Computed values

Compound & Symmetry & Case & Functional & Remark & Result \\
\hline
tetragonal V$_2$RhCo & No. 123 & - & r2SCAN meta-GGA & - & mass density 8.810 g/cm³; average nearest-neighbor distance 2.544 Å; cell length a 2.649 Å; lattice parameter c 7.083 Å; average nearest-neighbor distance at the 12-coordinate Co site 2.556 Å \\
orthorhombic KAg$_3$ZrSe$_2$S$_2$ & No. 35 & +2% equibiaxial strain in (001) & r2SCAN0 & - & calculated direct gap E$_g$,dir 3.831 eV \\
SeO3 & Cmcm & at 1 GPa & HSE06+BSE & - & E$_b$ (lowest direct exciton) 2.823 eV; spectral position of the lowest-energy bright exciton 2.361 eV \\
orthorhombic HfTi$_2$VO$_8$ & No. 21 & (100) plane strained biaxially by +1.6%, remaining dimensions unchanged & r2SCAN meta-GGA & - & magnetization M 0.08 μB per atom \\
NaAlS2 & R-3m & - & DFT (PBEsol) & - & heat of formation -0.98 eV atom⁻¹ \\
trigonal Co$_3$CuAl$_2$ & No. 156 & at 4.5 GPa & optB86b-vdW & doubtful & magnetization M 0.26 μB per atom \\
monoclinic Mg$_2$Cd$_2$S$_3$Se & No. 5 & - & MN12-SX & - & directionally averaged hole effective mass (harmonic mean) 0.622 m_0 \\
orthorhombic Zr$_3$Rh$_2$PdAlIn$_2$ & No. 38 & +1% equibiaxial strain in (001) & HSE06 hybrid DFT & - & mean density of states in a window of roughly ±0.2 eV centred on E$_F$ 0.400 states/eV per atom; ΔE vs. the undeformed cell 2.282 meV/atom; average in-plane normal stress (+ tensile, − compressive) 1.997 GPa \\
Cu6SnO8 & Fm-3m & at 3 GPa & DFT (PBEsol) & - & mean density of states in a window of roughly ±0.4 eV centred on E$_F$ 0.430 states/eV per atom \\
trigonal Mg$_3$Zn$_3$S$_4$Se$_2$ & No. 156 & uniaxially strained by -1% along [1$\bar{1}$00] & PET-MAD-S 1.6 (machine-learned potential) & - & ΔE vs. the undeformed cell 0.495 meV/atom; uniaxial stress (tension positive) -0.700 GPa \\
Al4RuCo4Ni & P4/mmm & - & DFT (PBEsol) & doubtful & magnetization M 0.22 μB per atom \\
orthorhombic BaEr$_2$MnO$_5$ & No. 71 & - & PET-OMat-S (machine-learned potential) & - & bulk modulus B$_0$ 115 GPa \\
Ru4NiCu3Al8 & Amm2 & - & optPBE-vdW & - & heat of formation -0.54 eV atom⁻¹ \\
orthorhombic Mn$_3$Pt$_4$Ni$_4$ & No. 71 & (001) plane strained biaxially by -2.25%, remaining dimensions unchanged & r2SCAN meta-GGA & not the ground state & mean density of states in a window of roughly ±0.4 eV centred on E$_F$ 0.833 states/eV per atom; spin polarisation in the vicinity of the Fermi level -10.81 %; largest local magnetic moment (spin contribution) 3.665 μB \\
N-niobium pentoxide & No. 12 & -2.4% equibiaxial strain in (001) & HSE06 hybrid DFT & - & first-shell O bond distance (max.) 1.974 Å; lattice strain perpendicular to the (001) planes 1.032 % \\
tetragonal Nb$_3$Si$_2$ & No. 127 & +0.8% equibiaxial strain in (100) & DFT (PBEsol) & - & mean atomic volume 15.7 Å³/atom \\